Simulation summary

optB88-vdW//rev-vdW-DF2 gives the reaction Al(CH3CH(CH2)CH3)2(dmap)* → Al(CH3CH(CH2)CH3)(dmap)* + CH3CH(CH2)CH3* on Al/Ni-terminated NiAl(110) (dmap: 1-dimethylamino-2-propoxide) (remark: this method puts whole depositions too far uphill) a reaction energy for separately adsorbed reactants and products of 0.04 eV.
rev-vdW-DF2 predicts that the reaction Nb(CH3)2* + H* → Nb(CH3)* + CH4* on Si-terminated NbSi2(10-12) (remark: this method puts whole depositions too far uphill; a bond is so stretched that an adsorbate may be little more than its pieces) has a reaction energy for separately adsorbed reactants and products of -0.01 eV.
optB88-vdW//rev-vdW-DF2 gives CH$_3$C(CH$_2$)N(ads) → CH$_3$C(CH)N(ads) + H(ads) on the W(110) surface (remark: not checked against measurements) a reaction energy for separately adsorbed reactants and products of -0.54 eV.
optB88-vdW//rev-vdW-DF2 predicts that Ir(CH$_2$CHCHCH$_2$)(ad) + O(ad) → Ir(ad) + CH$_2$CHCH(CH$_2$)O(ad) on Ir(111) (remark: this method puts whole depositions too far uphill) has a reaction energy for separately adsorbed reactants and products of 0.85 eV.
r2SCAN+rVV10 gives the reaction O-H* + Hf(NMe2)4 → O-Hf(NMe2)3* + HNMe2 (Hf(NMe2)4 = tetrakis(dimethylamido)hafnium) at a full inhibitor layer of acetic acid (bound by AcOH + OH* → C2H3O2* + H2O; 3.9 per nm²), less one molecule per cell, on OH-terminated amorphous Ta$_2$O$_5$ (4.7 OH nm⁻²) (slab cell with a surface area of 1.27 nm²) (remark: not checked against measurements; one patch of a glass that a learned potential made; the separated products may be too high; the slab has a lower form) a net reaction energy with reactants and products at infinite separation of -1.78 eV.
r2SCAN+rVV10 predicts that the reaction O-H* + Ru(EtCp)(dmpd) → O-Ru(dmpd)* + EtCpH (Ru(EtCp)(dmpd) = (2,4-dimethylpentadienyl)(ethylcyclopentadienyl)ruthenium) on OH-terminated amorphous SiO$_2$ (4.1 OH nm⁻²) (slab cell with a surface area of 1.45 nm²) (remark: not checked against measurements; one patch of a glass that a learned potential made; the slab has a lower form) has a reaction energy from the separated reactants to the adsorbed products of -0.38 eV, a net reaction energy with reactants and products at infinite separation of 1.13 eV and an E$_{des}$ of the gaseous product of 1.51 eV.
r2SCAN+rVV10 predicts that the reaction [CH3O]* + Mo(PhEt)2 → [CH3O]Mo(PhEt)* + PhEt (Mo(PhEt)2 = bis(ethylbenzene)molybdenum) at a full inhibitor layer of trimethoxy(propyl)silane (bound by Si(nPr)(OMe)3 → SiC5H13O2* + CH3O*; 1.7 per nm²) on clean TiN(100) (slab cell with a surface area of 1.78 nm²) (remark: not checked against measurements) has a reaction energy from the separated reactants to the adsorbed products of 1.24 eV and a net reaction energy with reactants and products at infinite separation of 0.32 eV.
optB88-vdW//rev-vdW-DF2 gives the reaction Si(CH3)(N(C(CH3)(NCH3))(CH3))* → SiN(C(CH3)(NCH3))(CH3)* + CH3* on Ru(0001) (remark: not checked against measurements) a reaction energy for separately adsorbed reactants and products of 0.42 eV.
RPBE//rev-vdW-DF2 gives the SiI_ads → I_ads + Si_ads step on the Si-terminated NiSi$_2$(111) surface (remark: not checked against measurements) a reaction energy for separately adsorbed reactants and products of -0.46 eV.
r2SCAN+rVV10//rev-vdW-DF2 gives the reaction Sc(N(CH3)2)3* + H* → Sc(N(CH3)2)2* + HN(CH3)2* on Al/Sc-terminated Al3Sc(111) (remark: this method puts whole depositions too far uphill) a reaction energy for separately adsorbed reactants and products of 0.19 eV.
HSE06-D3(BJ)//r2SCAN+rVV10 gives the etch step (*Si)SiH(OH)2 + H(g) → *Si• + SiH2(OH)2(g) (H• breaking the last Si-Si back bond) on H-terminated Si(111) with one H per top-layer Si atom (A = 1.15 nm² per surface cell) (remark: not checked against measurements) a reaction energy ΔE = E(separated products) − E(separated reactants) of -0.80 eV, a reaction energy before product desorption, relative to the separated reactants of -1.18 eV and a desorption energy of the volatile product of 0.38 eV.
RPBE//rev-vdW-DF2 gives MoCl$_2$* → MoCl* + Cl* on Mo(110) already carrying 7.1 × 10¹⁴ N adatoms/cm² (lateral cell area: 1.12 nm²) (remark: this method puts whole depositions too far uphill; the layer rearranges into a higher form than its reference, and a lower one may exist) a reaction energy for separately adsorbed reactants and products of -0.36 eV.
rev-vdW-DF2 predicts that CoH(PF$_3$)$_2$(ads) → Co(PF$_3$)$_2$(ads) + H(ads) on CoAl(110) with mixed Al/Co termination (remark: this method puts whole depositions too far uphill) has a reaction energy for separately adsorbed reactants and products of -0.26 eV.
optB88-vdW//rev-vdW-DF2 gives the reaction cyclo[CH2CH2CHCHCH2CHCHCH]* + O* → cyclo[CH2CHCHCHCH2CHCHCH]* + OH* on Rh(111) (remark: not checked against measurements) a reaction energy for separately adsorbed reactants and products of -0.09 eV.
optB88-vdW//rev-vdW-DF2 gives the reaction cyclo[CH(SiH3)CHCHCHCH]* → cyclo[CH(SiH2)CHCHCHCH]* + H* on Si-terminated TiSi(210) (axes b < c < a) (remark: not checked against measurements) a reaction energy for separately adsorbed reactants and products of 0.01 eV.
RPBE//rev-vdW-DF2 gives loss of one F atom from adsorbed AlH$_3$F to the surface, forming AlH$_3$* and F*, on Al-terminated Al$_3$Ta(110) (remark: this method puts whole depositions too far uphill) a reaction energy for separately adsorbed reactants and products of -0.03 eV.